DFT results

| crystal | space group | functional | result |
|---|---|---|---|
| Hf2ZnGe2 | C2/m | DFT (r2SCAN) | electrons per atom (filled shells, Ge 4p) 3.2; band centre from the Fermi level (filled shells, Ge 4p) -4.15 eV |
| RbBaPaS₄ | I4mm | r2SCAN+rVV10 | electrons per atom (filled shells, Rb 4p) 6.0; band centre from the valence band top (filled shells, Rb 4p) -9.95 eV; electrons per atom (filled shells, Ba 5p) 6.0; band centre from the valence band top (filled shells, Ba 5p) -12.67 eV; electrons per atom (filled shells, Pa 6d) 2.9; electrons per atom (filled shells, Pa 5f) 1.7 |
| WRh3 | P63/mmc | DFT (r2SCAN) | electrons per atom (filled shells, W 5d) 4.7; band centre from the Fermi level (filled shells, W 5d) -3.57 eV; electrons per atom (filled shells, Rh 4d) 8.2; band centre from the Fermi level (filled shells, Rh 4d) -3.45 eV |
| C₁₄H₁₄N₄O₄Zn | Cc | r2SCAN+rVV10 | electrons per atom (filled shells, Zn 3d) 9.9; band centre from the valence band top (filled shells, Zn 3d) -4.69 eV; electrons per atom (filled shells, C 2p) 2.7; band centre from the valence band top (filled shells, C 2p) -5.27 eV; electrons per atom (filled shells, O 2p) 4.8; band centre from the valence band top (filled shells, O 2p) -3.28 eV |
| Ca₄MnN₄ | Pnma | DFT (r2SCAN) | electrons per atom (filled shells, Mn 3d) 5.3; band centre from the valence band top (filled shells, Mn 3d) -3.23 eV; electrons per atom (filled shells, N 2p) 4.5; band centre from the valence band top (filled shells, N 2p) -2.53 eV |
| Y₁₀Sb₃Te₃ | P6̄2m | r2SCAN+rVV10 | electrons per atom (filled shells, Y 4d) 2.3; band centre from the Fermi level (filled shells, Y 4d) -2.00 eV; electrons per atom (filled shells, Sb 5s) 1.5; band centre from the Fermi level (filled shells, Sb 5s) -10.08 eV; electrons per atom (filled shells, Sb 5p) 3.7; band centre from the Fermi level (filled shells, Sb 5p) -3.24 eV |
| C14H8F6N2 | P21/c | r2SCAN+rVV10 | electrons per atom (filled shells, C 2p) 2.6; band centre from the valence band top (filled shells, C 2p) -5.08 eV; electrons per atom (filled shells, H 1s) 0.7; band centre from the valence band top (filled shells, H 1s) -5.66 eV; electrons per atom (filled shells, N 2p) 3.1; band centre from the valence band top (filled shells, N 2p) -4.09 eV |
| BaCuTeF | P4/nmm | DFT (r2SCAN) | electrons per atom (filled shells, Te 5p) 5.1; band centre from the valence band top (filled shells, Te 5p) -3.06 eV; electrons per atom (filled shells, F 2p) 5.7; band centre from the valence band top (filled shells, F 2p) -5.91 eV |